Simulation summary

crystal & space group & system & method & remark & result \\
\hline
AlMe2Cl adsorbed on amorphous InGaZnO4 with 6.9 OH per nm² & - & 0.86 intact molecules per nm² & r²SCAN+rVV10 & not checked against measurements; one small patch, and a learned potential made the glass; the surface is metastable, as it has a lower form; a bond of the surface opens & adsorption energy relative to ½ [AlMe2Cl]2 -1.60 eV \\
amorphous In-Ga-Zn-O (In:Ga:Zn = 1:3:6) & - & O atom (neighbours Ga at 1.78 Å (which has 3 O), Ga at 1.79 Å (4 O), Zn at 2.25 Å (5 O); 2.64 Å from the defect) at an O vacancy (charge +1; the missing O was bonded to 1 Ga and 3 Zn; nearest metals Ga at 1.8 Å, Zn at 1.9 Å, Zn at 2.1 Å, Zn at 2.6 Å and Zn at 3.3 Å) & LAK on r²SCAN geometries & not checked against measurements; a learned potential made the glass; this form is never the stable one in HSE06 & one-third of the trace of the ¹⁷O hyperfine tensor -49.6 MHz; ¹⁷O hyperfine principal value (smallest in magnitude) -38.2 MHz; ¹⁷O hyperfine tensor eigenvalue of second-largest magnitude -38.7 MHz; principal ¹⁷O HFCC (largest in magnitude) -72.0 MHz \\
otherwise Br-terminated Si(001)-(2×1) & - & reaction GeH4(g) → GeH3* + H* (dissociative adsorption) at the two atoms of one dimer (bare Si and bare Si), A = 2.36 nm² per surface cell & r²SCAN+rVV10 & - & R(Ge-Si) in the transition-state geometry, new bond 3.02 Å; R(H-Si) in the transition-state geometry, new bond 1.57 Å; R(Ge-H) in the transition-state geometry, bond broken 1.88 Å; lower-bound estimate of the transition structure's imaginary frequency 199 cm-1 \\
one Y atom on free-standing graphene with a four-atom hole (one C and its three neighbours) whose 6 rim atoms each carry one H & - & - & HSE06+rVV10 on r²SCAN+rVV10 geometries & the same calculation in r2SCAN+rVV10 missed its lab check & Eb at the lowest-energy site, relative to the free atom (positive = bound) 3.57 eV; transition-state energy for penetration relative to the free atom -3.16 eV; energy of the lowest-energy site referenced to the adatom on the pristine sheet -1.88 eV; relative energy of the pass-through transition state (zero: adatom on pristine sheet) -1.47 eV \\
amorphous HfO2 capacitor with Ti3AlC(001) electrodes & - & O atom (bonded to 1 Al at 1.85 Å and 3 Hf at 2.04 to 2.76 Å; 1.8 Å into the amorphous HfO2 from the electrode's outer plane) in a stack & LAK ΔSCF on r²SCAN geometries & atoms' shifts narrowly missed their lab check; one small model of the interface; the stack's own moments are left out; the shift's zero is unsure by a few tenths of an eV & oxygen 1s binding energy minus its average over the amorphous HfO2 region 3 to 5.5 Å away from the metal -0.64 eV \\
α-quartz SiO2 & P3221, No. 154 & Fe_{Si} defect, charge 0, spin 2, about C2 symmetry, nucleus: Si with 4 O at 1.61 to 1.62 Å, 3.13 Å from the atom with the most spin, mean of 2 alike & r²SCAN on HSE06 geometries & - & net unpaired spin inside the atomic Voronoi polyhedron 0.013 electrons \\
amorphous In-Ga-Zn-O (In:Ga:Zn = 2:1:3) & - & O atom (bonded to 2 Ga and 1 Zn; to 1 In, 2 Ga and 1 Zn without the defect; 2.54 Å from the defect) at interstitial H (charge -1; as a hydroxyl; nearest metals Zn at 2.5 Å, Zn at 2.5 Å, Zn at 2.6 Å, In at 2.7 Å and In at 2.7 Å) & DFT (r2SCAN) & not checked against measurements; a learned potential made the glass; metals trap two of the electrons, and in HSE06 such forms are almost never as stable as charge +1; includes a lasting rearrangement of the glass; without the cell's charged background, about 0.2 eV higher per unit of positive charge; with the core hole its sign may differ & initial-state ΔBE(O 1s) vs. the O mean in the defect-free film 0.01 eV; O 1s binding energy shift in the initial-state approximation, relative to the same atom without the defect -0.27 eV \\
the gas-phase reaction AsH2(OtBu) → AsH + tBuOH & - & - & PBE0-D3(BJ) & - & magnitude of the imaginary vibrational frequency at the first-order saddle point 1540 cm-1; interatomic distance between arsenic and hydrogen in the transition state, for the bond that breaks 1.658 Å; interatomic distance between arsenic and oxygen in the transition state, for the bond that breaks 2.023 Å; r‡(O···H), forming 1.274 Å \\
gas-phase dissociative electron attachment e⁻ + C6H5I → C6H4I (SMILES Ic1[c]cccc1) + H⁻ & - & parent molecule: iodobenzene & ωB97M-V//ωB97X-D3(BJ) & not checked against measurements & thermochemical threshold Eth(0 K) 4.09 eV \\
adsorbate layer of NH on NiAl(100) with Al termination & - & in-plane cell area 1.0 nm² & rev-vdW-DF2 & not checked against measurements & mean reaction energy per adsorbate for forming the adlayer from NH3(g) and H2(g), at 1.0 nm⁻² -0.92 eV \\
bare amorphous HfO2 surface & - & top Hf atom (originally bonded to 5 O) carrying 4 OCH3 (the surface has 4 H on its O atoms), surface area of 1.19 nm² per cell & r²SCAN+rVV10 & a state may be metastable; one patch of a glass that a learned potential made & Bader atomic charge of Hf 2.74 e; total Bader charge of the ligands -2.69 e; displacement of the Hf atom toward the vacuum 0.72 Å; smallest bond length linking the hafnium atom to the surface 2.17 Å; number of surface bonds retained by the Hf atom 3 \\
reaction cyclo[C(CH2CH3)(SiH)CHCHCHCH]* → (EtCp)* + SiH* on Ni/Si-terminated NiSi(010) (axes b < a < c) & - & - & optB88-vdW//rev-vdW-DF2 & the same calculation in rev-vdW-DF2 missed its lab check & forward activation barrier from the adsorbed reactant 0.74 eV \\
tetragonal (P42/nmc) ZrO2 with Ba on 3.12% of the cation sites and compensating vacancies on 1.56% of the O sites & - & clamped to the polar phase's (111) plane at 0% biaxial strain, in its own lowest orientation, one quasi-random Zr31BaO63 cell & r²SCAN+rVV10 & not checked against measurements & average high-frequency dielectric constant ε∞ 5.05 \\
C & Fd-3m & As on C's site, charge 0, spin 1/2, about C3v symmetry, nucleus: C with 4 C at 1.54 Å, 4.64 Å from the atom with the most spin, mean of 3 alike & DD-PBE0 on HSE06 geometries & the cell is far too small for this state & isotropic ¹³C hyperfine coupling constant 31.6 MHz; dipolar part of the ¹³C hyperfine interaction, (A∥ − A_iso)/2 0.22 MHz; net unpaired spin inside the atomic Voronoi polyhedron 0.006 electrons \\
bare Ru(0001) & - & (cyclopentadienyl)tris(dimethylamido)hafnium adsorbed on a full inhibitor layer of N,N-dimethylaniline (bound by PhNMe2 → C8H10N* + ½ H2; 1.9 per nm²), less one molecule per cell,, 1.57 nm² cell & optB88-vdW//r²SCAN+rVV10 & not checked against measurements & energy of molecular adsorption, with negative values meaning bound -1.43 eV \\
Gd–Ge co-doped polar o-phase Hf0.5Zr0.5O2 (Pca2_1) with Gd on 12.5% and Ge on 6.25% of cation sites, compensated by vacancies on 3.12% of O sites & - & fully relaxed, single Hf13Zr13Gd4Ge2O62 SQS & r²SCAN+rVV10 & not checked against measurements & average high-frequency dielectric constant ε∞ 4.71 \\